| Formula | Case | Theory | Remark | Result |
|---|---|---|---|---|
| an O vacancy near the interface of amorphous Al2O3 on monolayer WSe2 | 4.1 Å into the amorphous Al2O3 from interface 1, at a site bonded to 4 Al, Fermi level at the VBM of monolayer WSe2, against O2 molecules | r²SCAN+rVV10 | one site in one model; not checked against measurements | formation energy (charge +1) 5.50 eV; formation energy (charge 0) 7.01 eV |
| interstitial H near the interface of HfO2 on Ge(001) | 1.4 Å into the amorphous HfO2 from interface 2, the lower (001) face of Ge against HfO2, bonded to 1 O at charge +1, bonded to 2 Hf at charge -1, Fermi level at the VBM of Ge, against H2 molecules | r²SCAN | one site in one model; not checked against measurements | formation energy (charge +1) -1.12 eV |
| N_O near the Al₂O₃/Al₀.₂₅Ga₀.₇₅N(0001) interface | 2.8 Å into the amorphous Al2O3 from interface 1, the Ga face, (0001), of Al0.25Ga0.75N against Al2O3, at a site bonded to 4 Al, Fermi level at the VBM of Al0.25Ga0.75N, against N2 molecules and O2 molecules | r²SCAN | one site in one model; includes a wider rearrangement of the stack; its depth differs with its charge; not checked against measurements | formation energy (charge +1) 4.18 eV |
| CHCHCCHCHCHCCH adsorbed on Rh(100) | - | RPBE//rev-vdW-DF2 | the same calculation in rev-vdW-DF2 missed its lab check | formation energy (against CH4(g) and H2(g)) 9.16 eV |
| CH adsorbed on Si-terminated IrSi(011) (axes b < a < c) precovered with 7.6 Si per nm² | 1.57 nm² cell | optB88-vdW//rev-vdW-DF2 | the same calculation in rev-vdW-DF2 missed its lab check on clean surfaces | formation energy (against CH4(g) and H2(g)) -0.14 eV; change in adsorption energy from the clean surface (positive if weaker) -2.03 eV |
| RuH(PF3)2 adsorbed on Al/Ru-terminated RuAl(110) | - | RPBE//rev-vdW-DF2 | the same calculation in rev-vdW-DF2 missed its lab check; some starts fell apart, so it may be short-lived | formation energy (against Ru(s), HF(g), PH3(g) and H2(g)) -3.10 eV |
| HCOO adsorbed on Ir(211) precovered with 9.1 CO per nm² | 1.09 nm² cell | RPBE//rev-vdW-DF2 | the same calculation in rev-vdW-DF2 missed its lab check on clean surfaces | formation energy (against H2O(g), CH4(g) and H2(g)) 2.71 eV; change in adsorption energy from the clean surface (positive if weaker) 1.53 eV |
| interstitial O near the interface of SiO2 on Si0.75Ge0.25(110) strained to Si | 0.3 Å into the amorphous SiO2 from interface 1, bonded to 2 Si at charge 0, Fermi level at the VBM of Si0.75Ge0.25, against O2 molecules | HISS | one site in one model; the defect moves or rebonds away from this site; not checked against measurements | formation energy (charge 0) -3.64 eV |
| Ru(CH3C(CH)CHC(CH2)CH3) adsorbed on Ru(10-15) precovered with 13.3 O per nm² | lateral cell area: 1.35 nm² | RPBE//rev-vdW-DF2 | the same calculation in rev-vdW-DF2 missed its lab check on clean surfaces; the layer rearranges into a higher form than its reference, and a lower one may exist; the search may have missed a lower arrangement of the layer | formation energy (against Ru(s), CH4(g) and H2(g)) 9.25 eV |
| CH₂C on θ-CuAl₂(101), Al/Cu termination | - | rev-vdW-DF2 | this method missed its lab check; the surface itself rearranges | formation energy (against CH4(g) and H2(g)) 2.82 eV |
| Ge on Si's site near the interface of HfO2/SiO2 on Si(001) | 0.7 Å into the amorphous SiO2 from interface 2, the first interface of SiO2 with HfO2, at a site bonded to 4 O, Fermi level at the VBM of Si, against Ge and Si | r²SCAN | one site in one model; includes a wider rearrangement of the stack; not converged with the cell's size; not checked against measurements | formation energy (charge -1) 4.00 eV; formation energy (charge -2) 3.41 eV |
| interstitial O near the interface of amorphous SiO2 on amorphous InGaZnO4 (model 2) | 1.1 Å into the amorphous SiO2 from interface 2, bonded to 1 In + 1 O at charge +1, bonded to 3 In at charge -2, Fermi level at the VBM of amorphous InGaZnO4, against O2 molecules | r²SCAN | one site in one model; includes a wider rearrangement of the stack; the defect moves or rebonds away from this site; not checked against measurements | formation energy (charge -2) 3.04 eV |
| interstitial O in amorphous In-Ga-Zn oxide (In:Ga:Zn = 3:1:2) | at a site where it rests at charge 0 as a peroxide ion, with O bonded to Ga at 1.86 Å, In at 2.27 Å, and O bonded to Zn at 2.02 Å, In at 2.32 Å, Fermi level at the conduction band minimum, against ½O2 | HISS | a learned potential made the glass; not checked against measurements, and a related check on crystals missed; a single hole may be bound too weakly; one site in one model | formation energy (charge -1) 0.14 eV |
| N_O defect in a-Ga-Zn-O (Ga/Zn = 1/2) | O site with Ga–O = 1.85 Å and Zn–O = 2.01, 2.01, 2.10 Å before defect formation, EF = E_CBM, chemical potentials from ½N₂ and ½O₂ | HSE | a learned potential made the glass; not checked against measurements, and a related check on crystals missed; a single hole may be bound too weakly; one site in one model; may include the glass's own relaxation | formation energy (charge 0) 4.89 eV |
| interstitial hydrogen in amorphous indium aluminum oxide (In:Al = 2:1) | mean over sites, Fermi level at the conduction band minimum, against ½H₂ | HSE | a learned potential made the glass; not checked against measurements; some of its traps are shallow in r2SCAN, and may ionise in a larger cell | formation energy (charge -1) 0.45 eV |
| V_Si near the interface of SiO₂ on the 4H polytype of SiC, (11̄00) face | 1.9 Å into the 4H-SiC from interface 1, at a site bonded to 4 C, Fermi level at the VBM of 4H-SiC, against Si | HISS | one site in one model; the defect moves or rebonds away from this site; its rebonding leaves an atom further out short of a bond; not checked against measurements | formation energy (charge +2) 3.82 eV; formation energy (charge +1) 5.11 eV |
| atomic H adsorbed on Ni-terminated δ-Ni2Si(100) (axes b < a < c) precovered with 11.5 H per nm² | lateral cell area: 1.05 nm² | r²SCAN+rVV10//rev-vdW-DF2 | the same calculation in rev-vdW-DF2 missed its lab check on clean surfaces | formation energy (against H2(g)) 0.00 eV; change in adsorption energy from the clean surface (positive if weaker) 0.35 eV |
| an Al vacancy near the interface of SiO2 on the polar faces of Al0.25Ga0.75N | 5.9 Å into the Al0.25Ga0.75N from interface 1, the metal face, (0001), of Al0.25Ga0.75N against SiO2, at a site bonded to 4 N, Fermi level at the VBM of Al0.25Ga0.75N, against fcc Al | r²SCAN | one site in one model; not converged with the cell's size; an unsure charge correction; not checked against measurements | formation energy (charge -2) 10.86 eV; formation energy (charge -3) 12.52 eV |
| CH₃CH(CH₃)N adsorbed on the Al-terminated Ni₂Al₃(101̄1) surface | - | optB88-vdW//rev-vdW-DF2 | the same calculation in rev-vdW-DF2 missed its lab check | formation energy (against CH4(g), NH3(g) and H2(g)) 0.47 eV |
| near-interface O vacancy in a-SiO₂/β-Ga₂O₃(2̄01) | 3.1 Å into the amorphous SiO2 from interface 2, at a site bonded to 2 Si, Fermi level at the VBM of β-Ga2O3, against O2 molecules | HSE | one site in one model; not checked against measurements | formation energy (charge 0) 5.23 eV |
| HfF2 adsorbed on Hf/N-terminated HfN(100) | - | optB88-vdW//rev-vdW-DF2 | the same calculation in rev-vdW-DF2 missed its lab check | formation energy (against Hf(s), HF(g) and H2(g)) -4.49 eV |
| an interstitial O2 molecule in amorphous In-Ga oxide (In:Ga = 1:5) | at a site beside a void where it rests at charge 0 as a triplet O2 molecule, with O bonded to no metal, and O bonded to no metal, Fermi level at the conduction band minimum, against O2 gas | HSE | a learned potential made the glass; not checked against measurements, and a related check on crystals missed; without dispersion; one site in one model | formation energy (charge 0) 0.63 eV; formation energy (charge -1) -0.56 eV; formation energy (charge -2) -1.22 eV |
| O vacancy near the nitrided SiO₂/Si(001) interface | 0.1 Å into a-SiO₂ from interface 1, 2 Si neighbors, EF = E_VBM(Si), O₂ molecule reference | r²SCAN | one site in one model; not checked against measurements | formation energy (charge 0) 5.09 eV |
| RhF2 adsorbed on Al/Rh-terminated RhAl(110) precovered with 3.0 Cl per nm² | 1.01 nm² cell | rev-vdW-DF2 | this method missed its lab check on clean surfaces | formation energy (against Rh(s), HF(g) and H2(g)) -0.27 eV; change in adsorption energy from the clean surface (positive if weaker) -0.03 eV |
| SiH₂I on Co/Si-terminated CoSi(100) with 8.5 preadsorbed Cl atoms/nm² | lateral cell area: 1.17 nm² | RPBE//rev-vdW-DF2 | the same calculation in rev-vdW-DF2 missed its lab check on clean surfaces; the surface itself rearranges; the layer rearranges into a higher form than its reference, and a lower one may exist | formation energy (against SiH4(g), HI(g) and H2(g)) 0.89 eV; change in adsorption energy from the clean surface (positive if weaker) 2.67 eV |
| interstitial O in amorphous InGaZnO4 of low density (4.75 g/cm³) | mean over sites, Fermi level at the conduction band minimum, against ½O2 | HSE06 (relaxed in HSE06) | a learned potential made the glass; not checked against measurements, and a related check on crystals missed | formation energy (charge -1) 0.05 eV |
| N vacancy close to the interface between SiO₂ and the underlying Si₃N₄ | 1.1 Å from interface 1 in a-SiO₂, coordinated by 3 Si, EF at the a-Si₃N₄ VBM, chemical potential referenced to N₂ molecules | r²SCAN | one site in one model; the defect moves or rebonds away from this site; its rebonding leaves an atom further out short of a bond; not converged with the cell's size; not checked against measurements | formation energy (charge 0) 2.69 eV |
| SiH₃SiH₂SiH₂ adsorbed on the Ru/Si-terminated (110) facet of RuSi with CsCl-type structure at an O precoverage of 12.3 per nm² | lateral cell area: 0.97 nm² | RPBE//rev-vdW-DF2 | the same calculation in rev-vdW-DF2 missed its lab check on clean surfaces; the surface itself rearranges; the layer rearranges into a lower form than its reference; the search may have missed a lower arrangement of the layer; may include a further rebuilding of the surface | formation energy (against SiH4(g) and H2(g)) 0.89 eV |
| H interstitial near the interfaces of a Hf₀.₅Zr₀.₅O₂/SiO₂/Si(001) gate stack | 0.7 Å into the amorphous SiO2 from interface 2, the first interface of SiO2 with Hf0.5Zr0.5O2, bonded to 1 O at charge +1, bonded to 1 Si at charge -1, Fermi level at the VBM of Si, against H2 molecules | HISS | one site in one model; not checked against measurements | formation energy (charge +1) -0.64 eV |
| a-In₂O₃:F_i | site where it relaxes to a fluoride ion in the -1 charge state, d(F–In) = 2.29, 2.29, 2.56 Å, EF = EC, μ_F = ½E(F₂) | r²SCAN | a learned potential made the glass; not checked against measurements; one site in one model | formation energy (charge -1) -3.13 eV |
| H_i near the a-La₂O₃/a-HfO₂ interface | z = 0.1 Å into a-La₂O₃ (z = 0 at interface 1), nearest bonded atoms 1 O at q = +1, 1 Hf and 2 La at q = -1, εF = ε_VBM of a-La₂O₃, μ set by molecular H₂ | HSE | one site in one model; the H stays a proton, with its electrons on the stack's own atoms; not checked against measurements | formation energy (charge 0) 1.23 eV |
| CH₂ on Co/Si-terminated CoSi₂(110) | - | r²SCAN+rVV10//rev-vdW-DF2 | the same calculation in rev-vdW-DF2 missed its lab check | formation energy (against CH4(g) and H2(g)) 0.34 eV |